Simulation summary

r2SCAN meta-GGA predicts that Fe$_{4}$Rh$_{15}$Ir [P4/mmm, No. 123] has a nearest neighbours (Fe–Rh) of 2.64 Å, a nearest neighbours (Rh–Rh) of 2.67 Å and a nearest neighbours (Rh–Ir) of 2.68 Å.

r2SCAN+rVV10 gives YTeBr [Pmmn, No. 59] a nearest neighbours (Y–Br) of 2.81 Å and a nearest neighbours (Y–Te) of 3.04 Å.

r2SCAN meta-GGA gives Ca$_{2}$Pd$_{3}$AuAs$_{4}$ [P-4m2, No. 115] a nearest neighbours (Pd–As) of 2.43 Å, a nearest neighbours (Au–As) of 2.62 Å and a nearest neighbours (Ca–As) of 3.29 Å.

r2SCAN meta-GGA gives Y$_{7}$AsS$_{5}$ [Cmcm, No. 63] a nearest neighbours (Y–S) of 2.69 Å and a nearest neighbours (Y–As) of 2.87 Å.

r2SCAN+U predicts that strontium molybdenum trioxide [P2$_{1}$/m, No. 11] has a nearest neighbours (Mo–O) of 1.98 Å and a nearest neighbours (Sr–O) of 2.53 Å.

r2SCAN meta-GGA predicts that La$_{3}$IrPd$_{2}$ [Cmmm, No. 65] has a nearest neighbours (La–Ir) of 2.99 Å and a nearest neighbours (La–Pd) of 3.12 Å.

r2SCAN meta-GGA gives HfZrTiNi$_{3}$PdAs$_{4}$ [Pm, No. 6] a nearest neighbours (Ni–As) of 2.32 Å, a nearest neighbours (Pd–As) of 2.49 Å, a nearest neighbours (Zr–As) of 2.61 Å, a nearest neighbours (Ti–As) of 2.65 Å and a nearest neighbours (Hf–As) of 2.69 Å.

r2SCAN meta-GGA predicts that Zr$_{3}$CoRh$_{2}$ [Cmmm, No. 65] has a nearest neighbours (Zr–Co) of 2.77 Å and a nearest neighbours (Zr–Rh) of 2.81 Å.

r2SCAN+rVV10 predicts that Mg$_{5}$SnCl$_{12}$ [C2/m, No. 12] has a nearest neighbours (Mg–Cl) of 2.50 Å and a nearest neighbours (Sn–Cl) of 2.80 Å.

r2SCAN+U predicts that AgMgNiF6 [C2/c] has a nearest neighbours (Mg–F) of 1.93 Å, a nearest neighbours (Ni–F) of 1.96 Å and a nearest neighbours (Ag–F) of 2.13 Å.

r2SCAN+rVV10 predicts that C8H2ClIN2S2Se2 [Pc] has a nearest neighbours (C–H) of 1.08 Å, a nearest neighbours (C–N) of 1.32 Å, a nearest neighbours (C–C) of 1.34 Å, a nearest neighbours (C–Cl) of 1.71 Å, a nearest neighbours (C–S) of 1.74 Å and a nearest neighbours (C–Se) of 1.89 Å.

r2SCAN meta-GGA predicts that ZrRh$_{6}$Ge$_{4}$ [P-6m2, No. 187] has a nearest neighbours (Rh–Ge) of 2.41 Å and a nearest neighbours (Zr–Rh) of 3.05 Å.

r2SCAN meta-GGA predicts that Sm$_{2}$Pt$_{6}$P$_{3}$ [I4$_{1}$/amd, No. 141] has a nearest neighbours (Pt–P) of 2.33 Å and a nearest neighbours (Sm–P) of 3.05 Å.

r2SCAN meta-GGA predicts that Ag$_{2}$Au$_{2}$Ga [Cmcm, No. 63] has a nearest neighbours (Au–Ga) of 2.56 Å, a nearest neighbours (Ag–Ga) of 2.67 Å and a nearest neighbours (Ag–Ag) of 2.82 Å.

r2SCAN+rVV10 predicts that C$_{10}$H$_{16}$N$_{4}$Se$_{3}$ [P2$_{1}$, No. 4] has a nearest neighbours (C–H) of 1.09 Å, a nearest neighbours (C–N) of 1.30 Å and a nearest neighbours (C–Se) of 1.84 Å.

r2SCAN+rVV10 predicts that NaTl$_{3}$Th$_{2}$Te$_{6}$ [C2/m, No. 12] has a nearest neighbours (Th–Te) of 3.12 Å, a nearest neighbours (Na–Te) of 3.23 Å and a nearest neighbours (Tl–Te) of 3.39 Å.

r2SCAN+rVV10 gives K$_{4}$Ce$_{3}$ZrS$_{8}$ [R-3m, No. 166] a nearest neighbours (Zr–S) of 2.68 Å, a nearest neighbours (Ce–S) of 2.85 Å and a nearest neighbours (K–S) of 3.14 Å.

r2SCAN meta-GGA predicts that SrSc$_{4}$In$_{5}$ [P4/mmm, No. 123] has a nearest neighbours (Sc–In) of 3.08 Å and a nearest neighbours (Sr–In) of 3.47 Å.

r2SCAN meta-GGA gives Ba6Tl5 [Immm] a nearest neighbours (Ba–Tl) of 3.66 Å.

r2SCAN meta-GGA gives Y$_{5}$Ag$_{2}$In [I4/mcm, No. 140] a nearest neighbours (Ag–Ag) of 3.01 Å, a nearest neighbours (Y–Ag) of 3.07 Å and a nearest neighbours (Y–In) of 3.33 Å.

r2SCAN meta-GGA gives Y$_{2}$CuO$_{4}$ [Cmce, No. 64] a nearest neighbours (Cu–O) of 1.95 Å and a nearest neighbours (Y–O) of 2.21 Å.

r2SCAN meta-GGA gives La5Cu2Sn [I4/mcm] a nearest neighbours (Cu–Cu) of 2.96 Å, a nearest neighbours (La–Cu) of 3.06 Å and a nearest neighbours (La–Sn) of 3.39 Å.

r2SCAN+rVV10 gives SrLaO$_{2}$At [P2$_{1}$/m, No. 11] a nearest neighbours (La–O) of 2.21 Å, a nearest neighbours (Sr–O) of 2.42 Å and a nearest neighbours (Sr–At) of 3.55 Å.

r2SCAN+rVV10 gives Ti$_{4}$SnTe$_{8}$ [R-3m, No. 166] a nearest neighbours (Ti–Te) of 2.77 Å and a nearest neighbours (Sn–Te) of 3.03 Å.